Ni6Ge2P in P-62m, at 4 GPa / LDA / density of states N(E) averaged over approximately EF ± 0.2 eV: 0.210 states/eV per atom